Calculated properties

crystal & symmetry & method & net moment [μB/atom] \\
\hline
In₂ONCl & R3̄m & r2SCAN+rVV10 & 0.0 \\
LiBe₂(BO₃)F₂ & Ccc2 & r2SCAN+rVV10 & 0.0 \\
KS₂Cl₇ & P1̄ & DFT (r2SCAN) & 0.0 \\
Rb2Te2Br & I4/mmm & DFT-PBEsol & 0.0 \\
PbI₂ & Pmma & r2SCAN+rVV10 & 0.0 \\
Ba₂Ge₅Si₃O₁₈ & P6̄ & r2SCAN+rVV10 & 0.0 \\
Li3CaTaO5 & P1 & DFT (r2SCAN) & 0.0 \\
ZrCrSi & Pnma & DFT (r2SCAN) & 0.0 \\